Simulation summary

vdW-DF2 run on V3S2 [I4/mmm], on the lattice of Ta3S2 finished: DOS near EF (about ±0.2 eV) = 1.105 states/eV per atom
WC run on MgLa₃O [Pm3̄m] (remark: doubtful) finished: DOS near EF (about ±0.2 eV) = 0.730 states/eV per atom
TM run on TaNb₃VN₅ [P3m1] finished: DOS near EF (about ±0.2 eV) = 0.096 states/eV per atom
TPSS run on Ca₂PdIn [P4/mmm] finished: DOS near EF (about ±0.2 eV) = 0.480 states/eV per atom, Fermi-surface average of vF = 6.641 10⁵ m/s
PBEsol run on ZrIrZnIn [F4̄3m], ε = +2% along [110], all other strain components zero finished: DOS near EF (about ±0.2 eV) = 0.236 states/eV per atom, Fermi-surface average of vF = 2.733 10⁵ m/s, strain-induced change in total energy = 4.834 meV atom⁻¹, axial stress under uniaxial loading (tensile positive) = 4.379 GPa
optB86b-vdW run on InAu2Al [P4/mmm] finished: DOS near EF (about ±0.2 eV) = 0.376 states/eV per atom, Fermi-surface average of vF = 10.43 10⁵ m/s
HSE06 run on LaNb₂Ru₃ [P4/mmm], under biaxial strain of +1.6% in the (100) plane finished: DOS near EF (about ±0.2 eV) = 0.527 states/eV per atom, strain-induced change in total energy = 10.37 meV atom⁻¹, avg. in-plane stress (+ = tension) = 5.662 GPa
rVV10 run on WZrS₂Se₂ [P3m1], under biaxial strain of -0.8% in the (0001) plane finished: DOS near EF (about ±0.2 eV) = 0.291 states/eV per atom, strain-induced change in total energy = 1.681 meV atom⁻¹, avg. in-plane stress (+ = tension) = -1.579 GPa